[r2SCAN] a-InGaZnO4 cooled at a rate of 3 × 10¹² K/s, In atom (neighbours O at 2.13, 2.24, 2.25, 2.33 and 2.35 Å; H at 1.85 Å; nearest metal Ga at 3.10 Å; 1.85 Å from the defect) at an O vacancy holding one H (charge +1; as H on metal; the missing O was bonded to 3 In; nearest metals In at 1.9 Å, In at 2.2 Å, In at 2.3 Å, Ga at 2.9 Å and Ga at 3.5 Å) (remark: not checked against measurements; a learned potential made the glass; without the cell's charged background, about 0.2 eV higher per unit of positive charge; with the core hole its sign may differ): initial-state In 1s binding-energy shift (relative to its element's mean in the defect-free film) = 0.54 eV, initial-state In 1s binding-energy shift (relative to the same atom without the defect) = 0.41 eV
[a collision-limit estimate on ωB97M-V//PBE0-D3(BJ)] the gas-phase reaction Ga(iBu)Cl2 → GaCl2 + iBu (remark: not checked against measurements): log10 of an upper bound on the high-pressure rate constant in s⁻¹ (200 °C) = -13.6, log10 of an upper bound on the high-pressure rate constant in s⁻¹ (300 °C) = -7.7, log10 of an upper bound on the high-pressure rate constant in s⁻¹ (400 °C) = -3.6